Simulation summary

[CCSD(T)//ωB97X-D3(BJ)] the gas-phase dissociative ionization e⁻ + BMe2(OPh) → BMe2 + OPh⁺ + 2 e⁻ (remark: not checked against measurements): E_th (thermochemical, 0 K) = 13.67 eV
[CCSD(T)//ωB97X-D3(BJ)] the gas-phase dissociative ionization e⁻ + SiH(NiPr2) → SiH⁺ + NiPr2 + 2 e⁻ (remark: not checked against measurements): E_th (thermochemical, 0 K) = 11.98 eV
[CCSD(T)//ωB97X-D3(BJ)] gas-phase dissociative ionization e⁻ + InMe(OtBu) → In(OtBu) + CH3⁺ + 2 e⁻ (remark: not checked against measurements): E_th (thermochemical, 0 K) = 10.41 eV
[r2SCAN-D4//ωB97X-D3(BJ)] the gas-phase dissociative electron attachment e⁻ + Pd(NH2)(hfac) → Pd(hfac)⁻ + NH2, hfac: hexafluoroacetylacetonato (remark: not checked against measurements): E_th (thermochemical, 0 K) = 0.54 eV
[r2SCAN-D4//ωB97X-D3(BJ)] gas-phase dissociative electron attachment e⁻ + MgCp(tBu) → MgCp + tBu⁻ (remark: not checked against measurements): E_th (thermochemical, 0 K) = 1.98 eV
[B2GP-PLYP-D3(BJ)//ωB97X-D3(BJ)] the gas-phase dissociative ionization e⁻ + Sc(NEtMe)2(OH) → Sc(NEtMe)(OH) + NEtMe⁺ (rearranged) + 2 e⁻ (remark: not checked against measurements): E_th (thermochemical, 0 K) = 8.95 eV
[ωB97M-V//ωB97X-D3(BJ)] gas-phase dissociative ionization e⁻ + CoFCl(tmeda) → CoCl(tmeda)⁺ + F + 2 e⁻, tmeda: tetramethylethylenediamine (remark: not checked against measurements): E_th (thermochemical, 0 K) = 10.64 eV
[CCSD(T)//ωB97X-D3(BJ)] gas-phase dissociative ionization e⁻ + Se(SMe)2 → Se(SMe) + SMe⁺ (rearranged) + 2 e⁻ (remark: not checked against measurements): E_th (thermochemical, 0 K) = 9.99 eV
[CCSD(T)//ωB97X-D3(BJ)] gas-phase ion-pair formation e⁻ + PGMEA → CH3OCH2C(CH3)OC(O)CH3⁺ + H⁻ + e⁻, parent molecule: 1-methoxy-2-propyl acetate (remark: not checked against measurements): E_th (thermochemical, 0 K) = 9.68 eV
[ωB97M-V//ωB97X-D3(BJ)] gas-phase dissociative ionization e⁻ + Co(CO)2(NO)(thf) → Co(CO)(NO)(thf)⁺ + CO + 2 e⁻, thf: tetrahydrofuran (remark: not checked against measurements; far from the other functionals; spin-contaminated): E_th (thermochemical, 0 K) = 7.25 eV
[CCSD(T)//ωB97X-D3(BJ)] dissociative electron ionisation of an isolated WF₄Cl₂ molecule into WF₃Cl₂⁺, atomic fluorine and 2 outgoing electrons (remark: not checked against measurements; some of this molecule's thresholds have a large triples correction): E_th (thermochemical, 0 K) = 13.13 eV
[CCSD(T)//ωB97X-D3(BJ)] gas-phase dissociative electron attachment e⁻ + Sn(NMe2)2 → Sn(NMe2)⁻ + NMe2 (remark: not checked against measurements): E_th (thermochemical, 0 K) = 1.96 eV
[PBE0-D3(BJ)//ωB97X-D3(BJ)] the gas-phase dissociative ionization e⁻ + Zr(NMe2)3(O2CH) → Zr(NMe2)2(O2CH)⁺ + NMe2 + 2 e⁻ (remark: not checked against measurements): E_th (thermochemical, 0 K) = 8.80 eV
[PBE0-D3(BJ)//ωB97X-D3(BJ)] gas-phase dissociative electron attachment e⁻ + NiH(dmamp) → NiH⁻ + dmamp, dmamp: 1-dimethylamino-2-methyl-2-propoxo (remark: not checked against measurements; a ground state's spin is unsure): E_th (thermochemical, 0 K) = 3.06 eV
[ωB97M-V//ωB97X-D3(BJ)] gas-phase ion-pair formation e⁻ + Nb(NMe2)2 → Nb(NMe2)⁻ + NMe2⁺ (rearranged) + e⁻ (remark: not checked against measurements): E_th (thermochemical, 0 K) = 8.70 eV
[CCSD(T)//ωB97X-D3(BJ)] gas-phase ion-pair formation e⁻ + SiPhCl3 → SiPhCl2⁺ + Cl⁻ + e⁻ (remark: not checked against measurements): E_th (thermochemical, 0 K) = 8.03 eV
[r2SCAN-D4//ωB97X-D3(BJ)] the gas-phase dissociative ionization e⁻ + Co(CO)2(NO)(thf) → Co(CO)2(thf) + NO⁺ + 2 e⁻, thf: tetrahydrofuran (remark: not checked against measurements): E_th (thermochemical, 0 K) = 12.00 eV
[CCSD(T)//ωB97X-D3(BJ)] gas-phase dissociative ionization e⁻ + MoO2Cl(NMe2) → MoOCl(NMe2) + O⁺ + 2 e⁻ (remark: not checked against measurements; a large triples correction; a ground state's spin is unsure): E_th (thermochemical, 0 K) = 20.19 eV
[CCSD(T)//ωB97X-D3(BJ)] gas-phase dissociative ionization e⁻ + SeMe(NEt2) → SeMe + NEt2⁺ (rearranged) + 2 e⁻ (remark: not checked against measurements): E_th (thermochemical, 0 K) = 7.18 eV
[CCSD(T)//ωB97X-D3(BJ)] the gas-phase ion-pair formation e⁻ + WF5(SH) → WF5⁺ + SH⁻ + e⁻ (remark: not checked against measurements; some of this molecule's thresholds have a large triples correction): E_th (thermochemical, 0 K) = 9.18 eV
[ωB97M-V//ωB97X-D3(BJ)] loss of neutral tert-butyl on electron-impact ionization of isolated Nb(tBu)F₄, giving NbF₄⁺ and 2 outgoing electrons (remark: not checked against measurements): E_th (thermochemical, 0 K) = 10.21 eV
[ωB97M-V//ωB97X-D3(BJ)] gas-phase dissociative electron attachment e⁻ + GaH2(hmds) → GaH(hmds) + H⁻, hmds: bis(trimethylsilyl)amido (remark: not checked against measurements): E_th (thermochemical, 0 K) = 2.62 eV
[PBE0-D3(BJ)//ωB97X-D3(BJ)] gas-phase ion-pair formation e⁻ + MoCl4(NMe2) → MoCl4⁻ + NMe2⁺ (rearranged) + e⁻ (remark: not checked against measurements): E_th (thermochemical, 0 K) = 4.91 eV
[ωB97M-V//ωB97X-D3(BJ)] the gas-phase dissociative electron attachment e⁻ + AsMe2(NiPr2) → AsMe(NiPr2) + CH3⁻ (remark: not checked against measurements): E_th (thermochemical, 0 K) = 2.59 eV